Calculated properties

## orthorhombic Mo5RuAgAl (Pmm2), substitutional Sn impurity at the Al site, 1-in-4 replacement
r2SCAN+rVV10 results
density of states within about 0.4 eV of the Fermi level: 0.598 states/eV per atom

## trigonal HfZr2PtTe8 (P3m1), neutral vacant Zr site (site 2 of 2), 36-atom supercell
r2SCAN+D3(BJ)+SOC results
remark: doubtful: the cell's symmetry or starting geometry may have kept it from a lower structure
density of states within about 0.4 eV of the Fermi level: 0.331 states/eV per atom

## cubic Y6Al2O (Fm-3m)
DFT-PBEsol results
density of states within about 0.4 eV of the Fermi level: 0.846 states/eV per atom
shear modulus (Hill average): 42.11 GPa
Young's modulus (Hill average): 104.6 GPa
elastic constant C11: 115.1 GPa
elastic constant C12: 44.07 GPa
elastic constant C44: 47.19 GPa

## hexagonal Zr4AlN3 (P63/mmc), substitutional O impurity at the N site (site 1 of 2), 1-in-18 replacement
hybrid DFT (HSE06) results
density of states within about 0.4 eV of the Fermi level: 0.239 states/eV per atom

## Ba2MgAg3Zn4 (C222), Al substituting for Zn (site 1 of 3), 1 in 12
SOGGA results
density of states within about 0.4 eV of the Fermi level: 0.578 states/eV per atom

## K2BaTa3O9 (P-3m1), neutral Ba interstitial, 30-atom cell
DFT (LDA) results
density of states within about 0.4 eV of the Fermi level: 0.186 states/eV per atom

## monoclinic Sc3SnO (C2/m), substitutional Bi impurity at the Sn site, 1-in-6 replacement
SG4 results
density of states within about 0.4 eV of the Fermi level: 0.849 states/eV per atom

## hexagonal Pt2Sn3 (P63/mmc), substitutional Ru impurity at the Sn site (10-fold site), 5.56% Ru doping
DFT-PBEsol results
density of states within about 0.4 eV of the Fermi level: 0.427 states/eV per atom

## Co2Pd3Ni3 (Cm), Ag substituting for Pd (next to 2 Co, 5 Ni and 5 Pd), 1 in 9
r2SCAN+rVV10 results
density of states within about 0.4 eV of the Fermi level: 0.984 states/eV per atom
spin polarisation near the Fermi level: -70.71 %
net spin moment of the cell: 21.01 μB
largest spin moment on one atom: 2.143 μB

## monoclinic ordered SrAl0.5Ga0.5P2O8 (C2/m)
MVS results
density of states within about 0.4 eV of the Fermi level: 0.621 states/eV per atom

## monoclinic WPt2Ni2 (C2/m)
BEEF-vdW results
density of states within about 0.4 eV of the Fermi level: 0.884 states/eV per atom

## trigonal Sc3Ru2In3 (P31m), neutral vacant Sc site, 24-atom supercell
r2SCAN+SOC results
density of states within about 0.4 eV of the Fermi level: 0.687 states/eV per atom

## tetragonal Ba2AuIn4Ge3 (P-4m2), substitutional Hg impurity at the In site (site 3 of 3), 12.5% Hg doping
DFT (r2SCAN) results
density of states within about 0.4 eV of the Fermi level: 0.369 states/eV per atom

## monoclinic Zr2IrNiGe4 (Pm)
vdW-DF2 results
density of states within about 0.4 eV of the Fermi level: 0.420 states/eV per atom

## Zr7C2N5 (C2/m), neutral H interstitial, 42-atom cell
DFT (r2SCAN) results
density of states within about 0.4 eV of the Fermi level: 0.276 states/eV per atom

## Ta3Sn (Pm-3n), Mg substituting for Sn, 1 in 8
r2SCAN+rVV10+SOC results
density of states within about 0.4 eV of the Fermi level: 1.010 states/eV per atom